Computed values

CSi₈Sn [R3m], (112̄0) slab, 7.5 Å film by r²SCAN -> workfunction 5.09 eV
K₂PdTe₂ [Immm], (100) slab, 8.0 Å film by r²SCAN -> workfunction 3.29 eV
Ir₃Sn₂Ti₂ [R3m], (112̄0) slab, 11.0 Å film by HSE06 -> workfunction 4.33 eV
C14 Mg2Lu [P63/mmc], (10-10) surface, 15.4 Å film by HSE06 -> workfunction 3.42 eV
Ag [Fm-3m], (311) surface, 12.2 Å film by PBEsol+D3(BJ) -> workfunction 4.35 eV [experiment: Ag (Fm-3m): work function = 4.7 eV (mean of literature values)]
Nb6PtGa [I4/mmm], (100) surface, 4.8 Å film by PBEsol -> workfunction 4.51 eV
As₂InPd₇Sb₂ [C2/m], (100) slab, 8.1 Å film by HSE06 -> workfunction 4.54 eV
Cu₂GaY₂ [Immm], (100) slab, 8.2 Å film by BEEF-vdW -> workfunction 3.70 eV
Sn, (110) film, about 8 Å thick, with Ge for the outermost Sn by HSE06 -> workfunction 4.01 eV
CoRh₂, (0001)-cut slab, about 13 Å thick ({111} on the underlying cubic axes), with Ag for the outermost Rh by r²SCAN -> workfunction 4.78 eV
AuPd₄ [Immm], (001) slab, 20.8 Å film by HSE06 -> workfunction 5.07 eV
CoLaSi₃ [I4mm], (100) slab, 6.2 Å film by PBEsol -> workfunction 4.00 eV